Simulation summary

Crystal & System & Functional & Remark & Result \\
\hline
pristine MgO (100) facet & surface Mg atom (bonded to 5 O, and to C of the adsorbate; 0.1 Å above the adsorbate-free surface's top heavy atom) beside intact adsorbed CF2, 0.71 nm⁻² coverage & r2SCAN ΔSCF on r2SCAN+rVV10 geometries & its lab check passed, but had no case like this; its calibration, in a metal, may not carry over; at best metastable, as a reacted form is lower & Mg 2p3/2 BE (vs. E$_{vac}$ of the adsorbate-free surface, one-point calibration to experiment) 53.48 eV \\
clean Rh(111) surface & Mg atom (bonded to 6 C, and to 3 Rh of the surface) of intact adsorbed MgCp2, 1.01 nm⁻² coverage & PBEsol ΔSCF on r2SCAN+rVV10 geometries & its lab check passed, but had no case like this; partly dissociated, with a bond stretched by over 18%; its calibration, in a metal, may not carry over; at best metastable, as a reacted form is lower & Mg 2p3/2 binding energy (referenced to the Fermi level, calibrated to one measured line) 49.77 eV \\